First-principles data

beta-Si3N4 (space group P63/m), Mg on Si's site next to Si on N's site, on the N site with 3 Si neighbours at a mean 1.74 Å, net spin 0 μB at charge +3 and 1 μB at charge +2; HISS (remark: it has rearranged away from the named sites; one vibration describes it poorly; such barriers missed their lab check, and real ones can be far lower); Marcus electron-capture barrier, q = +3 1.40 eV; height of the crossing point above the initial-state minimum in the configuration coordinate diagram, hole capture at q = +2 1.93 eV; non-radiative hole-capture barrier by Marcus theory, starting from charge state +2 0.69 eV